DFT results

[B2GP-PLYP-D3(BJ)//ωB97X-D3(BJ)] GaF + Br⁺ + 2e⁻ channel in the electron ionization of gas-phase GaFBr (remark: not checked against measurements): thermochemical threshold energy at 0 K = 13.03 eV